DFT results

Formula; Symmetry; Method; Heat of formation [eV atom⁻¹]
MgSc₂Ag; Fm3̄m; r²SCAN; -0.13